Simulation summary

[DFT-r2SCAN] HfPbS₃ [R3c, No. 161], -2.4% biaxial strain in the (0001) plane: calculated E_g (direct) = 1.510 eV
[rev-vdW-DF2] Mo₂WO₈ [P3̄m1, No. 164], +3% biaxial strain in the (001) plane: c-axis length = 5.675 Å, D_calc = 4.971 g cm⁻³, average nearest-neighbor distance ⟨d_NN⟩ = 1.805 Å, minimum first-shell distance around W = 1.959 Å, longest W bond length in the first coordination shell = 1.959 Å, strain along the (001) plane normal = -7.369 %
[DFT-PBEsol] SnGe₃Si₆ [I4̄m2, No. 119]: enthalpy of formation = 0.06 eV atom⁻¹
[HSE12] BiOsCa₂O₆ [R3̄, No. 148], -3% biaxial strain in the (0001) plane, other dimensions held: largest local spin magnetic moment μ_spin = 2.245 μB
[DFT-HSE06] CdHgSeTe [P3m1, No. 156], -1.2% uniaxial strain along [1-100]: calculated VBM–CBM gap = 0.16 eV
[PET-OMat-S (machine-learned potential)] AlCuSeTe [R3m, No. 160]: lowest ω_opt(Γ) (< 0 if imaginary) = 37.37 cm^-1
[MACE-MPA-0 (machine-learned potential)] ZnCuSi₂O₆ [P3m1, No. 156]: lowest ω_opt(Γ) (< 0 if imaginary) = 34.68 cm^-1
[RPA@r²SCAN] rock-salt mercury(II) selenide: enthalpy of formation = -0.08 eV atom⁻¹; vs experiment: HgSe (F-43m): formation enthalpy -10.35 kcal/mol (298 K)
[mTASK] In₂MgSe₂S₂ [C2, No. 5]: electron effective mass m* = 0.27 m_0
[DFT-r2SCAN] PtAgKF₆ [P312, No. 149]: median optical excitation energy = 7.508 eV
[DFT-HSE06] WMnP₂ [P6₃/mmc, No. 194]: electronic DOS in a window of about ±0.2 eV centered on the Fermi energy = 0.094 states/eV per atom, largest local spin magnetic moment μ_spin = 4.415 μB
[DFT-PBEsol] Fe3In2 [R-3m]: net magnetic moment μ = 1.17 Bohr magnetons per atom
[DFT-PBEsol] B2S3 [P3121]: calculated E_g (direct) = 2.041 eV
[EAM (force field)] Al₂Co₃Pt₃ [Pmmm, No. 47] (remark: doubtful: it relaxed to a cell whose proportions differ from the given one's by over 8%): mean atomic volume = 13.5 Å³ per atom
[DFT-PBEsol] ZnHg₂BeTe₄ [R3m, No. 160]: Hill-averaged shear modulus G_H = 18.10 GPa, VRH Young's modulus = 48.06 GPa, elastic stiffness c11 = 69.55 GPa, elastic stiffness c12 = 31.94 GPa, elastic stiffness c13 = 31.67 GPa, elastic stiffness c33 = 91.25 GPa
[DFT-r2SCAN] Pb₂CGe [R3m, No. 160]: electronic DOS in a window of about ±0.2 eV centered on the Fermi energy = 0.225 states/eV per atom, ⟨v_F⟩ = 5.654 10⁵ m/s
[DFT-r2SCAN] Rb2K2CdBi2 [R-3m], +2% biaxial strain in the (10-10) plane: ΔE vs. the undeformed cell = 2.820 meV atom⁻¹, mean in-plane stress (negative in compression) = 0.481 GPa
[OFR2] Cs3KO8 [C2] (remark: doubtful: it includes the strain energy of another functional's geometry): enthalpy of formation = -0.86 eV atom⁻¹
[DFT-PBEsol] TiSnPb₂O₆ [P4/mmm, No. 123]: enthalpy of formation = -1.92 eV atom⁻¹
[PET-OMat-S (machine-learned potential)] Co₄CaSrN₄ [I422, No. 97]: mean atomic volume = 14.9 Å³ per atom
[PET-OMat-S (machine-learned potential)] Fe₄MnV₅ [P4/mmm, No. 123]: enthalpy of formation = -0.16 eV atom⁻¹
[MACE-MPA-0 (machine-learned potential)] Zn₇CdO₈ [P3m1, No. 156], +1% biaxial strain in the (11-20) plane: mean atomic volume = 13.0 Å³ per atom
[DD-r²SCANH] yttrium tribromide [Pmmn, No. 59]: calculated VBM–CBM gap = 5.86 eV
[DFT-HSE06] LaCo4B [P6/mmm], no spin (remark: doubtful: it includes the strain energy of another functional's geometry): relative energy (reference: run with ferromagnetic initial moments) = 545.6 meV per Co atom